DFT results

Q: What does BEEF-vdW give for In3Ga4P3Sb4 (R3m) (+1.5% uniaxial strain along [0001])?
A: The calculated bandgap energy is 0.00 eV.